Simulation summary

According to r²SCAN+rVV10, GeNb₄Te₄ in Pbam has an enthalpy of formation of -0.59 eV/atom.
According to r2SCAN, the platinum indium fluoride PtInF₆ in P1̄ has a DOS effective mass md* of the conduction band of 2.3 m0, a CB effective density of states at 300 K of 8.7e+19 cm⁻³, a separation between the lowest conduction band and the next one of the same spin of 0.49 eV, a hole eff. mass of 28 m0, a density of states effective mass of holes of 15 m0 and a NV (300 K) of 1.5e+21 cm⁻³.
According to r²SCAN+rVV10, Cs2PaIBr5 in I4mm has a DOS effective mass md* of the conduction band of 19 m0, a CB effective density of states at 300 K of 2.1e+21 cm⁻³, a separation between the lowest conduction band and the next one of the same spin of 0.00 eV, a density of states effective mass of holes of 22 m0, a NV (300 K) of 2.6e+21 cm⁻³ and a separation of the two highest valence bands in the VBM spin channel of 1.92 eV.
According to r2SCAN, the V-Cr-Fe compound V₂CrFe in P4/mmm has a ρ × λ (worst axis) of 10.6 ×10⁻¹⁶ Ω m² and a transport spin polarization of -10 %.
At the r2SCAN level, LiAcPuO6 in P312 shows a DOS effective mass md* of the conduction band of 49 m0, a CB effective density of states at 300 K of 8.6e+21 cm⁻³, an energy separation between the two lowest conduction bands of 0.93 eV, a hole eff. mass of 2.3 m0, a density of states effective mass of holes of 3.3 m0 and a NV (300 K) of 1.5e+20 cm⁻³.
According to r2SCAN, Y4AgZn in P4/mmm has a shear modulus of elasticity of 33.3 GPa, an elastic modulus of 82.9 GPa, a lateral contraction ratio ν of 0.25, a density of 5.47 g/cm^3, a bulk modulus of 54.4 GPa and an A^U of 0.22.
According to r²SCAN+rVV10, the thallium manganese plutonium selenide Tl₃MnPu₂Se₆ in C2/m has an occupation n_6s per Tl atom of 1.9, a thallium 6s band centre (filled states only, Fermi level at zero) of -4.87 eV, an occupation n_6p per Tl atom of 1.0, an occupation n_3d per Mn atom of 5.3, a manganese 3d band centre (filled states only, Fermi level at zero) of -3.33 eV and an occupation n_6d per Pu atom of 2.2.
At the r2SCAN level, the La-Co-Pt compound La₄CoPt₃ in Pmm2 shows an absolute local spin moment on Co including SOC of 1.32 μB.